Calculated properties

## diamond cubic Si [Fd-3m], Bi on Si's site next to C on Si's site, charge 0, spin 1/2, about C3v symmetry
DD-PBE0 on HSE06 geometries results
total spin-up minus spin-down population of the Bi atoms: 0.08 electrons
total spin-up minus spin-down population of the C atoms: 0.26 electrons
total spin-up minus spin-down population of the Si atoms: 0.66 electrons